{"compound": "Cs₂TiF₆(110) surface", "space_group": "Fm3̄m, No. 225", "system": "slab thickness = 9.5 Å", "method": "PET-MAD-S 1.6 (machine-learned potential)", "surface formation energy [J m⁻²]": 0.20}
{"compound": "CoPt₂Ni(112̄0) surface", "space_group": "R3̄m, No. 166", "system": "slab thickness = 8.0 Å", "method": "HSE06", "remark": "doubtful: it includes the strain energy of another functional's geometry", "surface formation energy [J m⁻²]": 2.06}
{"compound": "Nb₃AsP₂(010) surface", "space_group": "Fdd2, No. 43", "system": "slab thickness = 3.6 Å", "method": "BEEF-vdW", "remark": "doubtful: it includes the strain energy of another functional's geometry", "surface formation energy [J m⁻²]": 2.00}
{"compound": "Fe₂Pd₈Au(100) surface", "space_group": "C2/m, No. 12", "system": "slab thickness = 13.2 Å", "method": "EAM (force field)", "surface formation energy [J m⁻²]": 1.80}